First-principles data

Crystal	Method	Remark	Nearest-neighbor S distance at the lowest-energy site [angstrom]	Adatom height at the lowest-energy site, relative to the outermost atom of the clean surface [angstrom]	Bader charge at the most stable site [e]	Adatom spin moment magnitude (Hirshfeld) at the preferred adsorption site [μB]
Al on 1L 1T-PtS2 (one adsorbed atom)	r2SCAN+rVV10	the adatom is metastable, as it's lower once it enters or rearranges the surface	2.19	0.38	2.29	0.03
Bi on 1L 1T-ZrS2 (one adsorbed atom)	r2SCAN+rVV10	-	2.53	2.00	0.44	0.85